First-principles data

compound  symmetry  system  functional  substitution energy [eV]
NbHf2Sb  P4/mmm  Ti(Nb), sublattice concentration 1/8  DFT (PBEsol)  0.05
Ti2CrIr2CoGa2  P-4m2  V substituting for Cr, 1 in 4  DFT (r2SCAN)  -0.84
Cu3NbS2Te2  Cmm2  Bi substituting for Te, 1 in 8  r²SCAN+D3(BJ)  1.84
BaFe2Al9  P6/mmm  Pt substituting for Fe, 1 in 4  MACE-MPA-0 (machine-learned potential)  -1.47